We ran ωB97X-D3(BJ) on the transition state for gas-phase oxidative addition of N2H4 to MoI4 to give Mo(NH2)2I4 (step 1 of the 2-step singlet mechanism) (remark: spin-contaminated) and found that its imaginary frequency ν‡ (absolute value) is 262 1/cm, its total Hirshfeld charge of the reactant 1 fragment is -0.26 e and its unsigned net spin population on reactant 1's atoms is 0.01.
We ran B3LYP-D4/C-PCM on the first transition state in the aqueous cleavage of the Si-O bond of SiH3-OH by F⁻ (3 further explicit waters, etchant at 1 mol/L, associative path; at this point: Si-F forms) and found that its imaginary frequency (absolute value) is 107 1/cm.
We ran B3LYP-D4/C-PCM on the transition state in the aqueous cleavage of the Hf-N bond of Hf(OH)3-NH2 (a cluster model of the oxidised surface of a nitride of Hf) by water (3 further explicit waters, in pure water, hydrolysis; at this point: Hf-N breaks) and found that its imaginary frequency (absolute value) is 201 1/cm.
We ran ωB97X-D3(BJ) on the Ta(OH)I4 + H2O → Ta(OH)2I3 + HI TS (protolysis, gas phase) (reaction path with 2S+1 = 1) and found that its imaginary frequency ν‡ (absolute value) is 672 1/cm and its total Hirshfeld charge of the reactant 1 fragment is 0.03 e.
When the transition state of the gas-phase abstraction Cu(Me-amd) + NH2 → Cu(CH3NC(CH2)NCH3) + NH3 (doublet path; Me-amd: N,N'-dimethylacetamidinate) is calculated with ωB97X-D3(BJ), the imaginary frequency ν‡ (absolute value) is 1504 1/cm, the bond length d_Cu–N of the additional bond between the two reacting species is 1.98 Å, the Mayer bond index of the additional Cu–N bond joining the two reactants is 0.61, the total Hirshfeld charge of the reactant 1 fragment is 0.19 e and the net unpaired spin population on the atoms from the first reactant is 1.01.
We ran ωB97X-D3(BJ) on the transition state of the gas-phase protolysis Pt(NH2)F5 + NH3 → Pt(NH2)2F4 + HF (triplet path) and found that its imaginary frequency ν‡ (absolute value) is 204 1/cm, its total Hirshfeld charge of the reactant 1 fragment is -0.31 e and its net unpaired spin population on the atoms from the first reactant is 1.09.
When the transition state in the aqueous cleavage of the V-O bond of VO(OH)2-OVO(OH)2 (a cluster model of V2O5) by water (3 further explicit waters, in pure water, hydrolysis; at this point: V-O breaks) is calculated with B3LYP-D4/C-PCM, the imaginary frequency (absolute value) is 56 1/cm.
We ran ωB97X-D3(BJ) on the MoO2(OH)Br + H2O → MoO2(OH)2 + HBr TS (protolysis, gas phase) (reaction path with 2S+1 = 1) and found that its imaginary frequency ν‡ (absolute value) is 726 1/cm and its total Hirshfeld charge of the reactant 1 fragment is -0.03 e.
When the transition state of the gas-phase ligand exchange WH2Cp2 + TiCl4 → WHCp2Cl + TiHCl3 (reaction path with 2S+1 = 1) is calculated with ωB97X-D3(BJ), the imaginary frequency ν‡ (absolute value) is 252 1/cm, the bond length d_W–Ti of the additional bond between the two reacting species is 3.51 Å, the Mayer bond index of the additional W–Ti bond joining the two reactants is 0.17 and the total Hirshfeld charge of the reactant 1 fragment is 0.53 e.
When the gas-phase silylation TS for SiH2I2 + SiH2Cl2 → SiHCl2SiHI2 + H2 (reaction path with 2S+1 = 1) is calculated with ωB97X-D3(BJ), the imaginary frequency ν‡ (absolute value) is 1257 1/cm, the bond length d_H–Si of the additional bond between the two reacting species is 1.61 Å, the Mayer bond index of the additional H–Si bond joining the two reactants is 0.36 and the total Hirshfeld charge of the reactant 1 fragment is -0.04 e.
When the transition state for gas-phase oxidative addition of Si2H6 to Ru(CH2CHCH2)2 to give Ru(CH2CHCH2)2(SiH3)2 (step 2 of the 2-step singlet mechanism) is calculated with ωB97X-D3(BJ), the imaginary frequency ν‡ (absolute value) is 194 1/cm, the bond length d_C–Si of the additional bond between the two reacting species is 2.73 Å, the Mayer bond index of the additional C–Si bond joining the two reactants is 0.19 and the total Hirshfeld charge of the reactant 1 fragment is 0.23 e.
We ran ωB97X-D3(BJ) on the transition state of the gas-phase ligand exchange CrO2Cl2 + SiH3N(CH3)2 → CrO2(N(CH3)2)Cl + SiH3Cl (singlet path) and found that its imaginary frequency ν‡ (absolute value) is 57 1/cm and its total Hirshfeld charge of the reactant 1 fragment is -0.07 e.
When the transition state of the gas-phase protolysis Ti(CH3O)Cl3 + CH3OH → Ti(CH3O)2Cl2 + HCl (singlet path) is calculated with ωB97X-D3(BJ), the imaginary frequency ν‡ (absolute value) is 696 1/cm and the total Hirshfeld charge of the reactant 1 fragment is -0.07 e.
We ran ωB97X-D3(BJ) on the gas-phase silylation TS for VCl4 + Si2Cl6 → V(SiCl3)Cl3 + SiCl4 (on the doublet potential energy surface) and found that its imaginary frequency ν‡ (absolute value) is 168 1/cm, its bond length d_V–Si of the additional bond between the two reacting species is 3.14 Å, its Mayer bond index of the additional V–Si bond joining the two reactants is 0.20, its bond length d_V–Cl of the additional bond between the two reacting species is 2.61 Å, its Mayer bond index of the additional V–Cl bond joining the two reactants is 0.37 and its total Hirshfeld charge of the reactant 1 fragment is -0.09 e.
When the transition state of the gas-phase ligand exchange Cu(P(CH3)3)(acac) + Zn(C2H5)2 → Cu(P(CH3)3)(C2H5) + Zn(C2H5)(acac) (singlet path; acac: acetylacetonate) is calculated with ωB97X-D3(BJ), the imaginary frequency ν‡ (absolute value) is 33 1/cm and the total Hirshfeld charge of the reactant 1 fragment is 0.27 e.
We ran ωB97X-D3(BJ) on the TS for the homogeneous vapor-phase exchange of ligands that converts SiH2ClCH3 and AlH3 into SiH3Cl and AlH2(CH3) (reaction path with 2S+1 = 1) and found that its imaginary frequency ν‡ (absolute value) is 176 1/cm, its bond length d_Si–Al of the additional bond between the two reacting species is 2.59 Å, its Mayer bond index of the additional Si–Al bond joining the two reactants is 0.33 and its total Hirshfeld charge of the reactant 1 fragment is 0.00 e.